Task: estimate the r²SCAN result for the tetragonal Co4Rh(101) surface (space group I4/mmm, #139) (10.1 Å thick layer).
Answer: surface formation energy 2.5 J m⁻²

Task: estimate the GGA-PBEsol result for the cubic Tl3Ho(111) surface (space group Pm-3m, #221) (5.4 Å thick layer).
Answer: surface formation energy 0.6 J m⁻²